crystal; symmetry; method; remark; excess enthalpy over a mechanical mixture of Pmma HfWO5 and Pmma GeWO5 [meV/atom]
GeHfO10W2; Pmm2; r2SCAN; doubtful: it includes the strain energy of another functional's geometry; -14.13